monoclinic Ag2HgGeS4 (Pc, no. 7) by r2SCAN+SOC (remark: The undoped crystal's own electrons and holes change the coefficient by 10 μV/K or more up to 10¹⁹ per cm³ at 900 K, and the second set's often at heavier doping and lower temperature too. Those values hang on the gap, and on giving electrons and holes the same relaxation time. r2SCAN usually makes a gap too narrow. HSE06 gives these bands a gap of 1.54 eV) → intrinsic carrier concentration n_i at T = 600 K 6.9e+15 cm^-3, intrinsic carrier concentration n_i at T = 900 K 2.4e+17 cm^-3
tetragonal Ti2GeO6 (P42/mnm, no. 136) by DFT-r2SCAN (remark: has imaginary modes; without LO-TO splitting) → highest optical phonon frequency at Γ 817 cm-1